Relaxed structures from a DFT study of Ni on Si's site at the C core of the 90° Shockley partial in SiC (F-43m)

They can include metastable forms and reference structures, such as a clean host or a free molecule. Learned potentials proposed many of the starting structures, and made any amorphous part.

The defect in the dipole's cell (C288NiSi287), relaxed in r2SCAN:
576
Lattice="15.0888 -15.1411 0.0158 16.9147 15.1411 -0.0209 0 0 12.3218" pbc="T T T"
C 15.709 -12.927 0.014
Si 17.458 -12.287 0.013
C 12.057 -10.41 0.015
Si 13.838 -9.775 0.012
C 8.442 -7.882 0.021
C 13.823 -7.881 0.007
Si 10.24 -7.239 0.006
Si 6.599 -4.695 0.014
C 27.833 -2.901 0.023
C 6.524 -2.804 0.008
Si 2.874 -2.196 0.015
C 2.617 -0.309 0.036
C 14.294 -0.311 0
Si 0.813 0.321 0.009
Si 6.051 0.36 0.018
C 16.278 2.213 -0.005
C 27.278 2.167 0.015
Si 29.051 2.837 0.002
Si 12.823 2.903 -0.003
C 18.152 4.734 0
C 23.55 4.679 0.034
C 12.865 4.769 0.002
Si 25.352 5.33 0.011
Si 14.627 5.382 0.001
Si 19.949 5.354 0.007
C 9.336 7.242 -0.011
C 14.632 7.259 0.005
C 19.965 7.252 0.005
Si 11.095 7.863 0.016
Si 16.397 7.89 0.001
Si 21.755 7.887 0.01
C 11.066 9.73 0.039
C 16.359 9.777 -0.001
C 21.729 9.789 0
Si 12.814 10.367 0.009
Si 18.125 10.409 -0.004
C 18.029 12.299 -0.01
Si 14.467 12.913 -0.011
Si 10.914 0.503 0.136
Si 23.545 2.751 0.075
Ni 24.46 -2.175 0.165
C 25.21 -0.495 0.776
Si 8.814 0.506 1.165
C 9.409 -2.732 1.448
C 26.679 -0.439 1.383
C 20.031 -10.368 1.528
Si 16.507 -9.771 1.547
C 11.131 -7.883 1.55
C 16.491 -7.884 1.544
C 21.776 -7.882 1.531
Si 12.931 -7.251 1.548
Si 18.261 -7.252 1.539
Si 23.546 -7.286 1.541
C 18.293 -5.37 1.536
C 23.535 -5.435 1.54
C 12.966 -5.35 1.546
Si 20.072 -4.761 1.53
Si 9.367 -4.66 1.509
Si 14.772 -4.727 1.543
C 20.175 -2.875 1.516
C 14.881 -2.834 1.544
Si 21.979 -2.292 1.515
Si 16.7 -2.203 1.532
Si 11.338 -2.149 1.525
C 22.212 -0.396 1.474
C 16.939 -0.317 1.521
Si 18.765 0.31 1.491
Si 30.185 0.317 1.524
C 3.261 2.228 1.536
C 13.647 2.223 1.537
C 18.962 2.199 1.526
C 8.449 2.319 1.464
Si 20.797 2.801 1.532
Si 4.983 2.903 1.516
Si 10.2 2.949 1.522
Si 15.425 2.853 1.537
C 15.494 4.74 1.54
C 20.847 4.707 1.544
C 26.247 4.669 1.546
C 10.219 4.798 1.534
Si 6.697 5.402 1.504
Si 11.986 5.389 1.54
Si 17.273 5.37 1.54
C 17.288 7.261 1.542
Si 13.743 7.88 1.545
Si 19.069 7.891 1.543
C 13.708 9.757 1.548
C 19.038 9.787 1.54
Si 15.458 10.399 1.539
Si 20.819 10.431 1.539
C 15.369 12.285 1.53
Si 17.109 12.932 1.529
C 16.894 14.823 1.526
C 13.056 -12.93 1.556
Si 14.818 -12.293 1.556
C 14.74 -10.404 1.551
Si 11.134 -9.799 1.557
Si 7.544 -7.23 1.563
C 7.549 -5.297 1.55
Si 25.262 -4.772 1.584
C 3.824 -2.814 1.559
Si 26.981 -2.284 1.57
Si 5.609 -2.145 1.571
C 5.337 -0.258 1.615
C 11.757 -0.297 1.587
Si 3.482 0.343 1.567
Si 13.501 0.331 1.555
Si 26.281 2.731 1.565
Si 22.655 5.327 1.572
C 11.983 7.254 1.55
C 22.667 7.251 1.553
C 25.274 -2.89 1.735
C 24.393 2.108 1.663
Si 23.943 0.228 1.919
C 9.092 -0.276 2.892
Si 8.601 -2.103 3.021
C 19.557 -0.339 3.044
C 29.305 -0.328 3.034
Si 21.352 0.258 3.008
Si 27.449 0.286 3
Si 7.579 2.948 3.013
C 7.58 4.803 3.039
C 15.717 -12.925 3.095
Si 17.466 -12.286 3.095
C 12.055 -10.414 3.094
C 17.396 -10.402 3.087
Si 13.838 -9.777 3.09
Si 19.151 -9.76 3.079
C 8.442 -7.882 3.1
C 13.825 -7.883 3.087
C 19.132 -7.888 3.078
Si 15.609 -7.254 3.083
Si 20.896 -7.273 3.073
Si 10.237 -7.228 3.087
C 15.647 -5.364 3.08
C 20.905 -5.415 3.075
C 10.257 -5.3 3.072
Si 22.671 -4.841 3.079
Si 12.081 -4.701 3.086
Si 17.434 -4.735 3.075
Si 6.651 -4.637 3.096
C 22.685 -3.014 3.08
C 27.859 -2.895 3.111
C 12.165 -2.803 3.094
C 17.545 -2.847 3.068
C 6.645 -2.669 3.094
Si 2.866 -2.198 3.093
Si 14.025 -2.188 3.086
Si 19.342 -2.227 3.059
C 2.626 -0.307 3.092
C 14.298 -0.305 3.107
Si 0.827 0.324 3.078
Si 10.865 0.349 3.089
Si 16.106 0.325 3.08
C 21.664 2.15 3.093
C 11.015 2.24 3.056
C 16.285 2.214 3.075
C 27.255 2.179 3.085
C 5.823 2.351 3.068
Si 18.087 2.841 3.07
Si 29.041 2.829 3.072
Si 12.789 2.859 3.072
C 12.844 4.741 3.079
C 18.158 4.736 3.078
C 23.548 4.681 3.133
Si 25.354 5.33 3.093
Si 9.342 5.405 3.068
Si 14.616 5.368 3.079
Si 19.956 5.357 3.083
C 14.625 7.25 3.083
C 9.336 7.26 3.073
C 19.976 7.264 3.082
Si 11.097 7.872 3.086
Si 16.393 7.885 3.081
Si 21.77 7.905 3.088
C 11.074 9.74 3.103
C 16.356 9.773 3.08
C 21.761 9.829 3.079
Si 12.823 10.374 3.091
Si 18.121 10.407 3.078
C 18.024 12.296 3.071
Si 14.474 12.922 3.068
Si 6.014 0.5 3.217
Si 23.537 2.757 3.193
Si 24.352 -2.313 3.279
C 23.83 -0.501 3.77
Si 8.107 0.511 4.25
C 22.296 -0.499 4.413
C 8.439 2.321 4.547
C 13.044 -12.934 4.634
Si 14.812 -12.298 4.635
C 14.736 -10.407 4.632
C 20.03 -10.364 4.628
Si 11.152 -9.776 4.635
Si 16.505 -9.773 4.628
C 11.141 -7.869 4.626
C 16.489 -7.886 4.624
C 21.777 -7.88 4.615
Si 18.259 -7.255 4.618
Si 23.545 -7.28 4.63
Si 7.543 -7.231 4.641
Si 12.936 -7.245 4.625
C 18.287 -5.376 4.617
C 23.542 -5.425 4.634
C 7.549 -5.3 4.635
C 12.972 -5.349 4.62
Si 20.06 -4.768 4.613
Si 9.364 -4.662 4.624
Si 14.776 -4.728 4.62
C 20.135 -2.894 4.61
C 3.806 -2.832 4.628
C 14.888 -2.839 4.617
C 9.402 -2.733 4.619
Si 21.903 -2.329 4.599
Si 26.963 -2.265 4.638
Si 11.296 -2.152 4.649
Si 16.703 -2.204 4.61
Si 5.574 -2.146 4.631
C 26.74 -0.372 4.563
C 16.944 -0.318 4.613
Si 13.437 0.343 4.643
Si 18.748 0.313 4.594
Si 30.168 0.313 4.587
C 3.255 2.228 4.625
C 13.636 2.225 4.616
C 18.951 2.203 4.613
Si 15.422 2.85 4.614
Si 20.778 2.815 4.619
Si 4.979 2.909 4.62
Si 10.194 2.904 4.594
C 15.491 4.738 4.619
C 20.841 4.717 4.627
C 26.281 4.718 4.63
C 10.214 4.771 4.603
Si 6.699 5.401 4.59
Si 11.979 5.381 4.617
Si 17.273 5.366 4.618
C 11.979 7.252 4.625
C 17.286 7.257 4.621
C 22.664 7.258 4.634
Si 13.743 7.875 4.624
Si 19.067 7.886 4.622
C 13.709 9.748 4.627
C 19.034 9.78 4.618
Si 15.458 10.399 4.62
Si 20.813 10.421 4.618
C 15.372 12.289 4.614
Si 17.112 12.933 4.611
C 16.898 14.826 4.595
Si 25.295 -4.813 4.674
C 25.279 -2.964 4.742
C 5.164 -0.283 4.684
C 11.576 -0.267 4.691
Si 3.42 0.334 4.651
Si 26.346 2.816 4.651
Si 22.648 5.34 4.653
C 24.564 2.149 4.751
Si 24.995 0.269 4.973
C 7.826 -0.285 5.96
Si 21.51 0.26 6.049
Si 19.332 -2.222 6.141
Si 8.319 -2.138 6.093
C 19.633 -0.339 6.098
C 29.363 -0.337 6.138
Si 16.095 0.324 6.146
Si 27.569 0.265 6.1
C 21.691 2.158 6.139
C 5.874 2.255 6.144
C 11.071 2.348 6.149
Si 7.588 2.933 6.1
C 7.578 4.789 6.124
Si 9.343 5.387 6.142
C 9.338 7.242 6.149
C 15.711 -12.926 6.177
Si 17.459 -12.285 6.175
C 12.055 -10.412 6.176
C 17.395 -10.398 6.169
Si 13.837 -9.777 6.173
Si 19.148 -9.744 6.161
C 8.442 -7.879 6.182
C 13.823 -7.881 6.168
C 19.136 -7.87 6.159
Si 15.607 -7.254 6.165
Si 20.905 -7.256 6.155
Si 10.241 -7.238 6.167
C 15.643 -5.363 6.162
C 20.925 -5.382 6.158
C 10.271 -5.326 6.152
Si 22.697 -4.787 6.172
Si 6.599 -4.695 6.175
Si 12.09 -4.713 6.161
Si 17.43 -4.734 6.157
C 22.75 -2.9 6.171
C 27.841 -2.912 6.18
C 6.524 -2.804 6.169
C 12.195 -2.822 6.158
C 17.536 -2.845 6.153
Si 2.873 -2.196 6.178
Si 14.034 -2.195 6.157
C 2.618 -0.309 6.199
C 14.295 -0.311 6.159
Si 0.815 0.322 6.174
Si 6.052 0.36 6.179
C 16.278 2.213 6.155
C 27.27 2.16 6.18
Si 18.081 2.842 6.152
Si 23.545 2.759 6.234
Si 29.046 2.832 6.164
Si 12.823 2.904 6.155
C 18.153 4.733 6.16
C 23.549 4.684 6.195
C 12.864 4.771 6.159
Si 25.352 5.334 6.172
Si 14.627 5.382 6.161
Si 19.95 5.353 6.167
C 14.631 7.26 6.165
C 19.965 7.252 6.165
Si 11.099 7.857 6.173
Si 16.396 7.89 6.162
Si 21.755 7.887 6.172
C 11.076 9.72 6.199
C 16.358 9.777 6.162
C 21.729 9.788 6.161
Si 12.822 10.36 6.168
Si 18.124 10.409 6.159
C 18.028 12.298 6.155
Si 14.468 12.91 6.154
Si 24.518 -2.318 6.33
Si 10.915 0.502 6.295
C 25.059 -0.496 6.78
Si 8.815 0.504 7.325
C 26.588 -0.493 7.495
C 9.41 -2.732 7.609
C 22.172 -0.384 7.649
C 8.449 2.317 7.624
C 13.053 -12.935 7.717
Si 14.815 -12.295 7.717
C 14.737 -10.406 7.712
C 20.03 -10.37 7.689
Si 11.131 -9.803 7.718
Si 16.505 -9.772 7.708
C 11.129 -7.885 7.71
C 16.489 -7.885 7.704
C 21.773 -7.886 7.692
Si 12.929 -7.252 7.709
Si 18.259 -7.253 7.7
Si 23.543 -7.298 7.702
Si 7.544 -7.23 7.724
C 23.537 -5.451 7.706
C 12.965 -5.351 7.707
C 18.287 -5.371 7.697
C 7.549 -5.297 7.711
Si 20.061 -4.756 7.696
Si 9.367 -4.66 7.67
Si 14.77 -4.729 7.703
C 20.14 -2.871 7.686
C 3.824 -2.815 7.721
C 14.877 -2.835 7.703
Si 21.912 -2.275 7.695
Si 26.955 -2.329 7.729
Si 16.693 -2.204 7.692
Si 5.609 -2.145 7.732
Si 11.339 -2.15 7.685
C 11.758 -0.298 7.747
C 16.935 -0.317 7.682
Si 3.483 0.342 7.728
Si 13.501 0.331 7.715
Si 18.759 0.311 7.654
Si 30.173 0.312 7.684
C 3.261 2.227 7.697
C 13.647 2.224 7.697
C 18.961 2.199 7.687
Si 26.27 2.727 7.725
Si 20.795 2.803 7.695
Si 4.983 2.902 7.677
Si 10.2 2.946 7.681
Si 15.425 2.852 7.698
C 15.493 4.74 7.701
C 20.846 4.708 7.706
C 26.244 4.667 7.707
C 10.219 4.793 7.692
Si 22.654 5.327 7.734
Si 6.696 5.399 7.664
Si 11.986 5.384 7.7
Si 17.273 5.369 7.701
C 11.984 7.247 7.711
C 17.287 7.26 7.703
C 22.667 7.251 7.715
Si 13.742 7.877 7.708
Si 19.069 7.89 7.704
C 13.705 9.755 7.714
C 19.038 9.786 7.701
Si 15.455 10.397 7.703
Si 20.819 10.43 7.7
C 15.36 12.283 7.699
Si 17.103 12.93 7.694
C 16.886 14.821 7.687
Si 25.283 -4.84 7.779
C 5.338 -0.258 7.775
C 24.384 2.108 7.827
C 25.254 -2.998 7.87
Si 23.92 0.234 8.039
C 9.093 -0.277 9.053
Si 27.398 0.261 9.145
C 17.394 -10.404 9.248
Si 19.148 -9.764 9.24
C 13.821 -7.887 9.247
C 19.127 -7.892 9.239
Si 15.605 -7.257 9.244
Si 20.89 -7.281 9.234
Si 10.235 -7.23 9.248
C 15.642 -5.367 9.241
C 20.894 -5.424 9.234
C 10.256 -5.302 9.233
Si 22.659 -4.857 9.236
Si 12.08 -4.703 9.247
Si 17.426 -4.737 9.237
C 22.653 -3.031 9.217
C 17.528 -2.849 9.232
Si 14.024 -2.189 9.248
Si 19.316 -2.226 9.225
Si 8.601 -2.104 9.182
C 19.544 -0.338 9.211
C 29.275 -0.335 9.185
Si 0.825 0.322 9.237
Si 10.865 0.348 9.249
Si 16.105 0.325 9.243
Si 21.338 0.262 9.178
C 11.015 2.238 9.217
C 16.285 2.213 9.236
C 27.242 2.16 9.239
C 5.822 2.348 9.229
Si 18.087 2.841 9.232
Si 29.032 2.819 9.23
Si 7.578 2.943 9.173
Si 12.789 2.858 9.233
C 12.843 4.739 9.241
C 18.158 4.735 9.239
C 7.578 4.796 9.198
Si 9.341 5.393 9.227
Si 14.615 5.366 9.241
Si 19.956 5.357 9.246
C 9.335 7.243 9.232
C 14.624 7.249 9.246
C 19.975 7.263 9.244
Si 16.392 7.884 9.243
C 16.355 9.771 9.242
C 21.761 9.828 9.24
Si 18.12 10.406 9.239
C 18.023 12.295 9.232
Si 14.448 12.918 9.235
C 15.716 -12.927 9.255
Si 17.465 -12.288 9.255
C 12.049 -10.422 9.255
Si 13.833 -9.782 9.251
C 8.441 -7.885 9.261
Si 6.651 -4.638 9.257
C 27.82 -2.899 9.288
C 12.164 -2.804 9.255
C 6.646 -2.67 9.255
Si 2.865 -2.199 9.254
C 2.625 -0.308 9.251
C 14.297 -0.305 9.269
C 21.657 2.152 9.259
C 23.546 4.676 9.298
Si 25.351 5.326 9.254
Si 11.101 7.845 9.258
Si 21.77 7.904 9.25
C 11.08 9.698 9.285
Si 12.812 10.361 9.262
Si 24.322 -2.36 9.416
Si 6.015 0.498 9.378
Si 23.531 2.748 9.357
C 23.834 -0.523 9.908
Si 8.107 0.509 10.411
C 22.3 -0.516 10.561
Si 21.894 -2.352 10.744
C 26.739 -0.382 10.742
Si 30.161 0.312 10.739
C 8.438 2.319 10.709
Si 6.695 5.391 10.749
C 16.893 14.824 10.75
C 13.041 -12.936 10.79
Si 14.81 -12.3 10.793
C 14.734 -10.409 10.792
C 20.026 -10.37 10.789
Si 11.148 -9.782 10.795
Si 16.503 -9.776 10.788
C 11.138 -7.873 10.787
C 16.485 -7.889 10.785
C 21.77 -7.893 10.773
Si 18.254 -7.259 10.779
Si 23.539 -7.303 10.785
Si 7.543 -7.233 10.802
Si 12.934 -7.248 10.786
C 23.528 -5.46 10.781
C 12.97 -5.351 10.782
C 18.279 -5.38 10.777
C 7.548 -5.301 10.797
Si 20.052 -4.776 10.774
Si 25.268 -4.837 10.839
Si 9.364 -4.663 10.785
Si 14.774 -4.729 10.782
C 20.118 -2.9 10.763
C 3.806 -2.833 10.788
C 14.885 -2.84 10.781
C 9.402 -2.734 10.78
Si 26.909 -2.27 10.839
Si 11.295 -2.152 10.81
Si 16.699 -2.205 10.777
Si 5.574 -2.146 10.792
C 5.163 -0.284 10.844
C 16.941 -0.319 10.778
Si 3.419 0.333 10.81
Si 13.436 0.342 10.805
Si 18.745 0.313 10.761
C 3.253 2.226 10.785
C 13.635 2.225 10.778
C 18.949 2.203 10.776
Si 15.422 2.849 10.775
Si 20.776 2.816 10.784
Si 26.34 2.801 10.812
Si 4.978 2.905 10.781
Si 10.194 2.902 10.756
C 15.491 4.737 10.78
C 20.839 4.717 10.791
C 26.277 4.707 10.79
C 10.214 4.767 10.765
Si 22.647 5.338 10.816
Si 11.98 5.375 10.784
Si 17.273 5.366 10.78
C 11.981 7.242 10.797
C 17.287 7.256 10.782
C 22.663 7.257 10.795
Si 13.741 7.873 10.789
Si 19.067 7.886 10.784
C 13.707 9.749 10.794
C 19.034 9.779 10.778
Si 15.456 10.398 10.781
Si 20.813 10.421 10.778
C 15.364 12.288 10.772
Si 17.107 12.931 10.769
C 25.215 -3.002 10.874
C 11.576 -0.268 10.853
C 24.559 2.119 10.925
Si 24.999 0.216 11.151
C 7.826 -0.285 12.122
Si 21.525 0.25 12.203
C 17.392 -10.401 12.329
Si 19.145 -9.749 12.321
C 19.129 -7.879 12.319
Si 15.608 -7.253 12.326
Si 20.897 -7.27 12.314
C 15.644 -5.363 12.324
C 20.91 -5.408 12.313
C 10.271 -5.327 12.313
Si 22.684 -4.82 12.31
Si 12.09 -4.714 12.322
Si 17.432 -4.735 12.319
C 22.729 -2.988 12.267
C 12.195 -2.822 12.32
C 17.541 -2.845 12.317
Si 14.034 -2.195 12.321
Si 19.343 -2.225 12.302
Si 8.319 -2.138 12.255
C 19.642 -0.341 12.26
C 29.379 -0.333 12.296
Si 16.094 0.324 12.309
Si 27.597 0.281 12.261
C 21.693 2.151 12.3
C 5.874 2.254 12.305
C 11.071 2.348 12.312
Si 18.079 2.843 12.314
Si 7.588 2.933 12.261
C 7.578 4.788 12.285
Si 9.342 5.387 12.304
